Calculated properties

Task: estimate the PBEsol result for MnRu5Ga4 [P4/mmm].
Answer: incompressibility 234 GPa